Simulation summary

Compound	Space group	System	Theory	Remark	Density of states within about 0.4 eV of the Fermi level [states/eV per atom]
Al3Ag	Pm-3m	-	LAK	-	0.359
ordered Zr0.25Ti0.75MoSi2	C2	neutral antisite Zr on the Ti sublattice (site 1 of 2), 32-atom host supercell	DFT-PBE	-	0.601
Zr4Co7Si6	Im-3m	-	DFT-PBEsol	doubtful	0.387
Na5C3N6	Im-3m	neutral N-site vacancy, 28-atom host supercell	DFT-PBE	doubtful: the average over energy may be far from the value at the Fermi level itself, and can even change the other way	0.213
CoNiAl2	P21	-	DFT-PBEsol	-	0.698
B1 indium nitride	-	neutral B interstitial, 32-atom host supercell	DFT-PBE	doubtful	0.076
tungsten mononitride	P63mc	Ta-on-W substitution, 1 of 18 replaced	DFT-r2SCAN	-	0.632
PtPdSi2	Pmn21	neutral Si-site vacancy (site 1 of 2), 32-atom host supercell	DFT-PBE	-	0.262